[harmonic transition-state theory on optB88-vdW//rev-vdW-DF2] reaction Mo(EtCp)2* → Mo(cyclo[C(CHCH3)CHCHCHCH])(EtCp)* + H* on Mo(110) (remark: the same calculation in rev-vdW-DF2 missed its lab check on barriers): log10 k_f(200 °C) in s⁻¹ = 7.7, log10 k_f(300 °C) in s⁻¹ = 8.6, log10 k_f(400 °C) in s⁻¹ = 9.3, log10 of the reverse rate constant in s⁻¹ at 300 °C, per site at unit coverages = 3.7